ScGa7N8 (Cm), (010) surface
functional: r²SCAN
surface energy: 2.5 J m-2

(001) orthorhombic Ba2MgAsP surface (No. 36)
functional: r2SCAN+rVV10
remark: may be polar
surface energy: 0.8 J m-2